First-principles data

Within LDA (VWN), TaNiSi (space group F-43m) is found to have a N(E) within ~0.2 eV of E_F of 0.730 states/eV per atom and an average Fermi velocity of 3.825 10⁵ m/s.

Within WC, ordered In0.4Ga0.6P0.2Sb0.8 (space group #160) (-1% isotropic strain within the (10-10) plane) (remark: doubtful: the k-mesh, or the interpolation on it, may be too coarse) is found to have a N(E) within ~0.2 eV of E_F of 0.078 states/eV per atom.

Co3 Fe1 Mn1 Ni3 (space group #99) (under uniaxial strain of +3% in the [001] direction) was studied in GGA-PBEsol, where its N(E) within ~0.2 eV of E_F equals 1.248 states/eV per atom, its degree of spin polarisation around E_F equals -5.00 %, its maximum site-projected spin moment equals 2.655 μB, its elastic strain energy equals 4.732 meV atom⁻¹ and its σ (uniaxial, tension positive) equals 4.566 GPa.

Within revPBE, TiN (titanium nitride) (remark: doubtful) is found to have a N(E) within ~0.2 eV of E_F of 0.422 states/eV per atom.

C1 N1 Nb1 V1 (space group #160) was studied in GGA-PBE, where its N(E) within ~0.2 eV of E_F equals 0.443 states/eV per atom and its average Fermi velocity equals 4.452 10⁵ m/s.

monoclinic cobalt monogermanide ((001) in-plane biaxial strain of +2.4%, no out-of-plane cell relaxation) was studied in GGA-PBE, where its N(E) within ~0.2 eV of E_F equals 0.582 states/eV per atom.

Gd1 Pt3 (space group #221) was studied in GGA-PBEsol, where its N(E) within ~0.2 eV of E_F equals 0.669 states/eV per atom, its average Fermi velocity equals 4.153 10⁵ m/s, its degree of spin polarisation around E_F equals -2.79 %, its polycrystalline shear modulus in the Voigt-Reuss-Hill approximation equals 80.37 GPa, its Young's modulus (Voigt–Reuss–Hill average) equals 211.9 GPa and its elastic stiffness coefficient c11 equals 277.2 GPa.

Ga2 Ge2 Te5 (space group #164) (lattice fixed to that of Ge2Sb2Te5) was studied in LDA (remark: doubtful), where its N(E) within ~0.2 eV of E_F equals 0.329 states/eV per atom.

Mo1 Nb1 (space group #65) (-1.5% isotropic strain within the (100) plane) was studied in TPSS, where its N(E) within ~0.2 eV of E_F equals 0.625 states/eV per atom and its average Fermi velocity equals 7.612 10⁵ m/s.

CoSe (cobalt(II) selenide) (space group #194) was studied in GGA-PBE, where its N(E) within ~0.2 eV of E_F equals 0.903 states/eV per atom.

Ag1 Gd2 Ge2 (space group #127) was studied in r²SCAN, where its N(E) within ~0.2 eV of E_F equals 0.375 states/eV per atom, its degree of spin polarisation around E_F equals -18.51 % and its maximum site-projected spin moment equals 6.858 μB.

ZrTaTe4 (space group P-3m1) (+1.5% uniaxial strain along [11-20], other dimensions held) was studied in GGA-PBE, where its N(E) within ~0.2 eV of E_F equals 0.557 states/eV per atom.

Co1 Cu3 (space group #47) ((001) in-plane biaxial strain of +3%, no out-of-plane cell relaxation) was studied in GGA-PBEsol, where its N(E) within ~0.2 eV of E_F equals 0.924 states/eV per atom, its average Fermi velocity equals 2.871 10⁵ m/s, its degree of spin polarisation around E_F equals -65.13 %, its maximum site-projected spin moment equals 1.529 μB and its average in-plane normal stress (+ tensile, − compressive) equals 10.82 GPa.

Within GGA-PBEsol, Co1 Ni1 Si2 (space group #4) (under uniaxial strain of -2% in the [100] direction) is found to have a N(E) within ~0.2 eV of E_F of 0.395 states/eV per atom, an elastic strain energy of 3.525 meV atom⁻¹ and a σ (uniaxial, tension positive) of -5.315 GPa.

C2 Hf1 Ta1 (space group #164) was studied in revTPSS, where its N(E) within ~0.2 eV of E_F equals 0.288 states/eV per atom and its average Fermi velocity equals 6.007 10⁵ m/s.

Pt1 Ru2 (space group #71) was studied in GGA-PBE, where its N(E) within ~0.2 eV of E_F equals 0.823 states/eV per atom, its average Fermi velocity equals 4.835 10⁵ m/s, its isotropically averaged Drude plasma energy equals 6.816 eV and its bulk resistivity × MFP, directional mean equals 6.346 10⁻¹⁶ Ω m².